Computed values

SCAN0 gives Ag2InGaS4 (space group I-4) a theoretical smallest direct gap of 2.712 eV.

HISS gives GaPSSe3 (space group P1, no. 1) (under biaxial strain of +1% in the (001) plane) a theoretical smallest direct gap of 3.374 eV.

DFT (r2SCAN) predicts that CdMg6O7 (space group R-3m, no. 166) has a theoretical smallest direct gap of 3.125 eV.

hybrid DFT (HSE06) predicts that Ba3HfO9Zr2 (space group P-3m1, no. 164) (sheared by +3.38% between the [0001] and [11-20] axes) has a theoretical smallest direct gap of 4.937 eV, an energy relative to the unstrained cell of 5.832 meV/atom and a shear stress of 3.770 GPa.